Within AMSET without the carriers' screening of phonons (r²SCAN's bands fitted to HSE06's, with spin-orbit coupling), triclinic OsW2Te4 (P1, No. 1) is found to have a ratio of POP to total scattering rate for electrons in the pristine crystal at T = 600 K of 79 %, an AMSET n-type PF_best/PF_worst at 600 K and the optimal doping for the best axis of 1.8, a (S²σ)_max along the best-performing axis (n-type, T = 600 K, AMSET) of 27.7 μW/(cm K²), a σ (AMSET, n_e = 10¹⁹ cm⁻³, T = 600 K) of 45 S/cm and an electron mobility at n = 10¹⁹ cm⁻³ and 600 K (AMSET) of 27 cm²/Vs.
Ti3SiC2 MAX phase was studied in phonons alone in r²SCAN, at 300 K, where its electron mean free path λ at 300 K (r2SCAN) equals 9.1 nm.
Within DFT-HSE06, orthorhombic NaSi2P3 (Cmc21, No. 36) is found to have a volume per atom of 21 A^3/atom.
Within DFT-r2SCAN, the (010) surface of NaLiBeF4 (Pnma) is found to have a specific surface energy of 0.5 J/m^2.
Within Boltzmann equation in the hybrid HSE06, with Li's mass set to 1, tetragonal LiPN2 (I-42d, No. 122) (temperature: 300, mass of: Li, mass: 1.0) is found to have an average κ_L at 300 K (HSE06 BTE, one element's mass modified) of 123.25 W m-1 K-1, a lattice thermal conductivity along the most conductive direction at 300 K from the Boltzmann transport equation (HSE06, atomic mass of one element changed) of 139.95 W m-1 K-1, a HSE06 Boltzmann-transport lattice thermal conductivity κ_l along the poorest-conducting direction at 300 K after mass substitution on one element of 114.90 W m-1 K-1, a lattice thermal conductivity anisotropy ratio κ_max/κ_min at 300 K (BTE, HSE06, one element's mass changed) of 1.22, a mean lattice thermal conductivity κ_l at 300 K from HSE06 Boltzmann transport, with all elements monoisotopic and one assigned a different mass of 123.56 W m-1 K-1 and an average phonon linewidth-to-frequency ratio at 300 K from the HSE06 Boltzmann transport equation with the mass of one element altered of 0.41 %.
V3Cr3GaGe (Ia-3) was studied in r²SCAN, quasi-harmonic to first order, where its r2SCAN-calculated average linear thermal expansivity at T = 300 K equals 12.1 10⁻⁶/K, its average linear thermal expansion coefficient from 300 to 1000 K calculated with r2SCAN equals 12.7 10⁻⁶/K, its Grüneisen γ (300 K, r²SCAN) equals 1.26 and its α_V B_T (300 K, r²SCAN) equals 3.60 MPa/K.
Within DFT-HSE06, In4Sn(PF6)4Cl2 (C2) is found to have a computed direct band gap of 5.02 eV.
Pr4BiPdSe3 (Amm2) was studied in r²SCAN+rVV10 (remark: 4f moments left out), where its net magnetic moment μ equals 0.0 μB per atom.
monoclinic La6Y5ScO18 (P21/c, No. 14) was studied in DFT-r2SCAN, where its static dielectric constant equals 36.
The (100) surface of CaGeN2 (P41212) was studied in DFT-r2SCAN, where its E_vac − E_VBM equals 4.0 eV.
Within DFT-r2SCAN, Fe3Co4Ga (Im-3m) is found to have a largest atomic magnetic moment of 3.05 μB, a J_s of 1.90 T, an unsigned degree of spin polarisation at E_F of 64 % and an energy by which FM order is favored over the best competing order of 198 meV per magnetic atom.
trigonal Li2Ag4Te3 (P-3m1, No. 164) was studied in r²SCAN+D4, where its computed direct band gap equals 0.21 eV.
Within DFT-r2SCAN, trigonal La8Ac3TlPo12 (P-3m1, No. 164) (wavelength: 633, thickness: 10) is found to have a color coordinate b* of -14, a C* of 17, a solar absorptance of a flat surface of 61 %, a visible light transmittance of a film 10 nm thick of 77 %, a width of the spectral range with hyperbolic behavior of 0.00 eV and a polarised reflectance contrast ΔR at 633 nm of 2 points.
Within the Bethe-Salpeter equation (on r²SCAN's bands, from G0W0's gap), monoclinic HfTi2SnO7 (Cm, No. 8) (gap: G0W0) is found to have a computed energy of the lowest optically active exciton (with E_g from G0W0) of 3.17 eV.
Within DFT-r2SCAN, ScSbO4 (P21/c) is found to have a density of 5.40 g cm⁻³, an energy relative to competing phases of -85 meV/atom and an atomization energy per atom of 5.55 eV atom⁻¹.
tetragonal Na2BaCd4 (I4/mmm, No. 139) was studied in r²SCAN, from the optical spectrum, where its ħω_p (Drude) equals 3.58 eV.
Within PBEsol, with HSE06's band energies, PbSb2O6-type CaSb2O6 (carriers: electrons) is found to have an electron mobility μ_e along the most favorable axis, from full electron–phonon matrix elements of 100 cm²/Vs, an ab-plane electron mobility μ_e for tetragonal, trigonal or hexagonal symmetry of 100 cm²/Vs, a μ_e ∥ c in a uniaxial crystal of 66 cm²/Vs, an electron mobility weighted by the density-of-states effective mass to the power 3/2 of 24 cm²/Vs, an electron momentum relaxation time of 22 fs and a magnitude of the Seebeck coefficient at an electron concentration of 10¹⁸ cm⁻³ in that model of 330 μV K⁻¹.
Within r²SCAN+rVV10, monoclinic VS3 (P21/m, No. 11) is found to have a Λ_50 at 300 K (phonon BTE, r2SCAN) of 27.9 nm and a r2SCAN BTE 4ph share of heat-carrying phonon scattering at T = 300 K of 14.9 %.
Within DFT-r2SCAN, orthorhombic Ir2SnGe (Pmmn, No. 59) is found to have a volume per atom of 18 A^3/atom.
Within DFT-r2SCAN, PbDyBi3Si3O13 (P21) is found to have an E_form of -2.4 eV atom⁻¹.
Within DFT-r2SCAN, WMn2 (P63/mmc) is found to have a C* of 1, a lightness in CIE L*a*b* colour space of 80, an a* value of 0.00, a color coordinate b* of 0.0, a lowest principal plasma energy of 1.32 eV and an E_p,mid/E_p,max of the three principal plasma energies of 0.97.
triclinic MgNiP2O7 (P1, No. 1) was studied in DFT-HSE06 (remark: the magnetic order is undecided), where its net magnetic moment μ equals 0.0 μB per atom.
Within DFT-HSE06, monoclinic PtVB5P6O26 (P2, No. 3) is found to have a computed energy band gap of 2.1 eV.
Within r²SCAN+rVV10, rhombohedral WAsS (R-3m, No. 166) is found to have an incompressibility of 66 GPa.